Computed values

BaP2 (space group I41/amd)
functional: r2SCAN meta-GGA
average volume per atom: 25.0 Å3/atom

RbBaHgSb (space group F-43m)
functional: vdW-DF3-opt2
remark: without LO-TO splitting
highest optical phonon frequency at Γ: 98 cm⁻¹

CaZn4S5 (space group I-4m2)
functional: DFT-LDA
electron band mass: 0.20 m₀

V2Pd (space group P4/nmm)
functional: r2SCAN meta-GGA
lattice parameter a: 2.971 Å
lattice parameter c: 9.384 Å
mass density: 8.353 g/cc
average nearest-neighbor distance ⟨dNN⟩: 2.569 Å
shortest Pd–neighbor distance in the first coordination shell: 2.582 Å
longest Pd–neighbour distance in the first coordination sphere: 2.986 Å